{"compound": "amorphous In-Ga-Zn-O (In:Ga:Zn = 1:1:2)", "system": "Zn atom (neighbours O at 1.93, 1.98, 2.00 and 2.02 Å; nearest metal In at 2.99 Å; 2.81 Å from the defect) at interstitial H (charge +1; as a hydroxyl; nearest metals Zn at 2.6 Å, In at 2.6 Å, In at 2.8 Å, Zn at 2.8 Å and Ga at 3.0 Å)", "method": "HSE06 on r²SCAN geometries", "remark": "such values missed their lab check; a learned potential made the glass", "C_Q(⁶⁷Zn) [MHz]": 27.6, "asymmetry parameter of the nuclear quadrupole interaction": 0.33}
{"compound": "unsupported 5-cation-layer HfO2 (111) slab cleaved from the centrosymmetric orthorhombic Pbcn phase", "system": "pristine surface, indexed using lattice parameters 4.9, 5.7 and 5.2 Å", "method": "one-shot HSE06 on r²SCAN+rVV10 orbitals and geometries", "remark": "this method missed its lab check; the k-mesh can miss a band edge", "ionization energy from the bulk VBM averaged over both surfaces [eV]": 8.60}
{"compound": "aniline adsorbed on diamond(100)-(2×1), with one H on each dimer atom", "system": "not dissociated, surface concentration 0.99E14 cm-2", "method": "r²SCAN+rVV10", "adsorbate net charge from Bader analysis [e]": 0.01, "adsorbate-induced shift of the vacuum level [eV]": 0.28}
{"compound": "single Mo adatom on the Ru(0001) surface whose outermost layer is one-quarter Ga", "method": "GGA-PBEsol", "remark": "not checked against measurements; the added element's arrangement is assumed", "E_a for hopping along the fast-diffusion direction [eV]": 1.246}
{"compound": "NH3 adsorbed on the nitrogen-terminated (10-11) face of epsilon-phase TaN", "method": "r²SCAN+rVV10//rev-vdW-DF2", "remark": "the same calculation in rev-vdW-DF2 missed its lab check", "surface binding energy of the adsorbate, E_b (negative if bound) [eV]": -1.84}
{"compound": "amorphous In-Ga-Zn-O (In:Ga:Zn = 1:3:6)", "system": "O atom (neighbours Zn at 1.90 Å (which has 3 O), Zn at 1.93 Å (3 O), Zn at 1.99 Å (4 O), Zn at 2.08 Å (4 O); H at 2.29 Å; 1.85 Å from the defect) at an O vacancy holding one H (charge 0; as H on metal; the missing O was bonded to 1 Ga and 3 Zn; nearest metals Zn at 1.6 Å, Zn at 1.7 Å, Zn at 1.8 Å, Zn at 3.5 Å and Zn at 3.5 Å)", "method": "LAK on r²SCAN geometries", "remark": "not checked against measurements; a learned potential made the glass; this form is never the stable one in HSE06", "isotropic component of the ¹⁷O hyperfine tensor [MHz]": -48.2, "oxygen-17 principal hyperfine parameter A of smallest magnitude [MHz]": -29.3, "principal ¹⁷O HFCC (middle in magnitude) [MHz]": -29.7, "largest-magnitude principal component of the oxygen-17 hyperfine interaction [MHz]": -85.6}
{"compound": "interstitial oxygen in a stack of amorphous HfO2 sandwiched between W(110) electrodes", "system": "1.2 Å from the outermost atomic plane of the electrode at interface 1, 8.8×10¹³ cm⁻²", "method": "GGA-PBEsol", "remark": "one site in one model; includes a wider rearrangement of the stack; not checked against measurements", "defect formation energy for electrons exchanged with the electrode Fermi level, with respect to O2 molecules [eV]": -4.51}
{"compound": "CrB-type calcium monosilicide", "system": "(110)-oriented single crystal, current in the (110) plane at 90° to [001], completely diffuse boundary scattering at the surfaces", "method": "r²SCAN + a Boltzmann size-effect model", "remark": "not checked against measurements; its bulk resistivity comes from a calculation that missed its lab check", "ρ_film (5 nm, 295 K) [micro-ohm cm]": 116, "ρ_film (10 nm, 295 K) [micro-ohm cm]": 87.9, "ρ_film (20 nm, 295 K) [micro-ohm cm]": 73.5}
{"compound": "the gas-phase dissociative ionization e⁻ + Ir(iPr-amd)(CO)2 → Ir(iPr-amd)(CO) + CO⁺ + 2 e⁻", "system": "iPr-amd: N,N'-diisopropylacetamidinato", "method": "ωB97M-V//ωB97X-D3(BJ)", "remark": "not checked against measurements", "thermochemical threshold at 0 K [eV]": 16.94}
{"compound": "polar Pca2₁ phase of Hf0.5Zr0.5O2 with 6.25 cat.% Si", "system": "(111) thin film under -1% epitaxial strain, equal biaxial, one Hf15Zr15Si2O64 SQS supercell, single-domain, Cartesian 1 along the longest lattice vector of the polar cell, 3 along +P with fluorite as the zero of polarization", "method": "GGA-PBEsol", "remark": "not checked against measurements", "d33,eff of a clamped film along the film normal [pm/V]": -4.65}
{"compound": "gaseous BMe3(AsH3)", "system": "name: (arsine)trimethylboron", "method": "binary-encounter-Bethe (BEB) theory on Hartree-Fock orbitals with an ωB97M-V threshold", "remark": "not checked against measurements", "100 eV total electron ionisation (EI) cross-section [Å²]": 15.2, "200 eV total electron ionisation (EI) cross-section [Å²]": 11.6, "500 eV total electron ionisation (EI) cross-section [Å²]": 6.65, "1000 eV total electron ionisation (EI) cross-section [Å²]": 3.99}
{"compound": "Si", "space_group": "Fd-3m", "system": "in compression along [111], other stresses relaxed", "method": "RPBE", "true stress in compression at 12% strain [GPa]": 20.2, "true stress in compression at 14% strain [GPa]": 22.5, "true stress in compression at 16% strain [GPa]": 24.4, "true stress in compression at 18% strain [GPa]": 25.0, "true stress in compression at 20% strain [GPa]": 24.5}
{"compound": "C40 VSi2(0001) / 7 atomic planes of Ta-terminated rock-salt TaN(111) / C40 VSi2(0001) junction", "system": "stack listed bottom to top, 3:7:3 surface unit cells, maximum strain 3.1%, twist between close-packed rows of successive crystals 18° then 18°", "method": "LAK + Landauer transport", "remark": "the same calculation in r2SCAN missed its lab check on sharp joins of pure metals; an idealized interface", "RA product [fΩ m²]": 6.26, "average reflection probability R [%]": 69.3, "Landauer G/A [×10¹⁵ S/m²]": 0.1107}
{"compound": "CoF + H⁻ channel of DEA to gaseous CoHF", "method": "PBE0-D3(BJ)//ωB97X-D3(BJ)", "remark": "not checked against measurements; a ground state's spin is unsure", "thermochemical threshold at 0 K [eV]": 2.31}
{"compound": "bare Mo(110) surface", "system": "reaction C7H5O* + H2 → benzaldehyde + H* at a full inhibitor layer of benzaldehyde (bound by benzaldehyde → C7H5O* + ½ H2; 2.0 per nm²), slab cell with a surface area of 1.54 nm²", "method": "RPBE//r²SCAN+rVV10", "remark": "r2SCAN+rVV10 missed its lab check on layers' densities and losses; a barrierless path may exist; the saddle covers only part of the step; the saddle may be that of another motion; the top comes before the co-reactant splits", "ΔE‡ (from the adsorbed state) [eV]": 0.13, "apparent activation energy relative to the separated reactants [eV]": 0.24, "largest barrier from a minimum on the path itself [eV]": 0.76}
{"compound": "the gas-phase dissociation BMe2(StBu)⁺ → BMe(StBu) + CH3⁺", "method": "ωB97M-V//ωB97X-D3(BJ)", "remark": "not checked against measurements", "ΔE of dissociation at 0 K [eV]": 5.43}
{"compound": "isolated neutral Si–Sn atom pair", "system": "lowest state found, referenced to the free atoms", "method": "scalar-relativistic LDA", "remark": "not checked against measurements", "interatomic potential at 1.3 Å [eV]": 28.97, "interatomic potential at 1.4 Å [eV]": 18.46, "interatomic potential at 1.5 Å [eV]": 11.23, "interatomic potential at 1.6 Å [eV]": 6.219, "interatomic potential at 1.8 Å [eV]": 0.459, "interatomic potential at 2 Å [eV]": -1.967}
{"compound": "pristine Ir(111)", "system": "surface Ir atom (bonded to 9 Ir, and to N of the adsorbate; 0.1 Å above the adsorbate-free surface's top heavy atom; one of 3 alike) beside intact adsorbed NH, areal coverage of 0.98 per square nanometer", "method": "r²SCAN ΔSCF on r²SCAN+rVV10 geometries", "Ir 4f7/2 BE (vs. E_F, one-point calibration to experiment) [eV]": 60.60, "Ir 4f7/2 core-level shift with respect to the substrate line [eV]": -0.21, "initial-state part of BE(Ir 4f7/2) − BE(substrate Ir 4f7/2) [eV]": -0.26, "final-state contribution to the Ir 4f7/2 core-level shift relative to the substrate peak [eV]": 0.05}
{"compound": "low-density amorphous InGaZnO4 (5.24 g/cm³)", "system": "O atom (bonded to 2 Ga and 1 Zn; 2.88 Å from the defect) at an O vacancy (charge 0; the missing O was bonded to 1 Ga and 2 Zn; nearest metals Ga at 1.4 Å, Zn at 1.6 Å, Zn at 2.4 Å, Zn at 3.2 Å and In at 3.5 Å)", "method": "r2SCAN meta-GGA", "remark": "not checked against measurements; a learned potential made the glass; with the core hole its sign may differ", "initial-state O 1s core-level binding energy shift relative to the O average in the defect-free film [eV]": -0.05, "change in the atom's initial-state O 1s binding energy on introducing the defect [eV]": -0.11}
{"compound": "isolated neutral Ir–Bi atom pair", "system": "lowest state found, referenced to the free atoms", "method": "scalar-relativistic Hartree-Fock", "remark": "not checked against measurements; lacks spin-orbit coupling, which matters here", "interatomic potential at 2 Å [eV]": 5.160, "interatomic potential at 2.2 Å [eV]": 1.692, "interatomic potential at 2.4 Å [eV]": 0.255}
{"compound": "the reaction Hf(N(CH3)2)2(NH3)* → Hf(N(CH3)2)(NH3)* + N(CH3)2* on Hf/N-terminated HfN(100)", "method": "harmonic transition-state theory on r²SCAN+rVV10//rev-vdW-DF2", "remark": "the same calculation in rev-vdW-DF2 missed its lab check on barriers; the program warned about an electronic state", "log10 k_fwd (s⁻¹) at 200 °C": -2.4, "log10 k_fwd (s⁻¹) at 300 °C": 0.3, "log10 k_fwd (s⁻¹) at 400 °C": 2.2}
{"compound": "bare Cu(111) surface", "system": "inhibitor layer of trimethylamine (bound by NMe3 → C3H8N* + ½ H2), slab cell with a surface area of 1.48 nm²", "method": "r²SCAN+rVV10", "remark": "this method missed its lab check on layers' densities and losses; the full layer is unfavourable at 200 °C and 100 Pa; this layer may not form", "saturation density of molecules, until sites are exhausted or further molecules bind over 0.5 eV more weakly than the first [molecules per nm²]": 2.7}
{"compound": "an isolated pair of neutral C and Re atoms", "system": "lowest electronic state found", "method": "scalar-relativistic r²SCAN", "energy gap between the two lowest electronic configurations found at 0.2 Å [eV]": 0.89, "energy gap between the two lowest electronic configurations found at 0.25 Å [eV]": 0.98, "energy gap between the two lowest electronic configurations found at 0.8 Å [eV]": 0.28, "energy gap between the two lowest electronic configurations found at 0.9 Å [eV]": 0.53, "energy gap between the two lowest electronic configurations found at 1 Å [eV]": 0.19, "energy gap between the two lowest electronic configurations found at 1.1 Å [eV]": 0.72}
{"compound": "gas-phase silylation reaction TiBr4 + SiHCl3 → Ti(SiCl3)Br3 + HBr", "method": "ωB97X-D3(BJ)", "singlet TS entropy relative to isolated reactants (T = 298 K, p = 1 bar) [J/(mol K)]": -144.7, "zero-point energy of the singlet transition state relative to the separated reactants [kJ mol⁻¹]": -7.4}
{"compound": "gas-phase oxidative addition CoCp(CO) + NH3 → CoH(NH2)Cp(CO)", "method": "ωB97M-V//ωB97X-D3(BJ)", "remark": "this method missed its lab check on activation energies", "H(TS) − H(separated reactants) at 298 K on the triplet (S = 1) surface [kJ mol⁻¹]": 132.3}
{"compound": "t-phase (P42/nmc) HfO2 with Y and Sc dopants on 3.12% and 3.12% of the cation sites and compensating vacancies on 1.56% of the O sublattice", "system": "zero external stress, random alloy modelled by one Hf30YScO63 SQS", "method": "r2SCAN meta-GGA", "remark": "the same calculation in r2SCAN+rVV10 missed its lab check; the tetragonal cell is distorted, and is tetragonal only on average", "ΔE vs. Pca2_1 [meV per formula unit]": 41.1}
{"compound": "gaseous GeH3(SMe)", "system": "name: (methanethiolato)germane", "method": "binary-encounter-Bethe (BEB) theory on Hartree-Fock orbitals with an ωB97M-V threshold", "remark": "not checked against measurements", "total electron-impact ionization cross section at the peak [Å²]": 11.2, "electron energy at the peak of the ionisation cross section [eV]": 63}
{"compound": "ligand exchange reaction [Ga(H2O)6]³⁺ + C2F3O2⁻ → [Ga(C2F3O2)(H2O)5]²⁺ + H2O in water", "system": "ligand, in any protonation state: trifluoroacetate", "method": "r²SCAN-D4/SMD//B3LYP-D4 with no outer waters", "remark": "the same calculation in ωB97M-V/SMD missed its lab check; the method's mean absolute error on like measurements is 8.8 log units", "log10 K_assoc at T = 25 °C": 6.7}
{"compound": "the Al vacancy on Al/Lu-terminated C15 Al2Lu(110)", "system": "ideal cut, lowest-energy termination", "method": "r2SCAN meta-GGA", "remark": "not checked against measurements; its lowest form is Al vacancy plus Al on Lu's site plus Lu on Al's site; uses lower magnetic states in which it wasn't relaxed; a lower electronic state may exist; this ideal face wouldn't be stable in equilibrium", "Vineyard attempt frequency along [-110] [THz]": 6.1, "magnitude of the imaginary phonon frequency at the diffusion saddle point, along [-110] [THz]": 3.9}
{"compound": "silicon carbide (SiC)", "space_group": "P63mc, no. 186", "system": "shear displacement of 1/3[2-1-10] across the (0001) slip plane, 4H polytype, shuffle set, p = 10×10²⁰ cm⁻³", "method": "HSE06 on r²SCAN geometries", "remark": "not checked against measurements", "unstable stacking-fault energy, also relaxed sideways [mJ/m²]": 3994}
{"compound": "GeCl2(OAc) + Cl channel of gas-phase GeCl3(OAc) dissociation", "method": "B2GP-PLYP-D3(BJ)//ωB97X-D3(BJ)", "remark": "not checked against measurements", "BDE at 0 K [eV]": 3.77}
{"compound": "an O vacancy near the interface of Al2O3 on Ge(001)", "system": "0.4 Å into the amorphous Al2O3 from interface 1, the upper (001) face of Ge against Al2O3, total charge +1, reaction: H in the O vacancy → the vacancy + H on a nearby anion", "method": "r²SCAN + transition-state theory with a kT/h prefactor", "remark": "one path at one site in one model; an end point may not be fully relaxed; may include a change elsewhere in the stack; the products have a lower arrangement; not checked against measurements", "log10 of the reverse-reaction rate per second with zero-point vibrational energy correction, 125 °C": -3.1, "log10 of the reverse-reaction rate per second with zero-point vibrational energy correction, 400 °C": 3.7}